Computed values

| Formula | Space group | Case | Functional | Result |
|---|---|---|---|---|
| In4Al2S9 | P21 | - | HSE06 | computed band gap 3.16 eV |
| TmNi2Ge2 | #139 | - | r2SCAN | density 9.24 g/cm³; energy above competing phases -33 meV/atom; states at Fermi level 0.59 per eV per atom |
| MgMnMo2O8 | C2/m | (11-2) surface | r2SCAN+U | surface energy 0.51 J/m² |
| TaMo2Sn | #129 | no spin | r2SCAN | formation energy 0.01 eV per atom |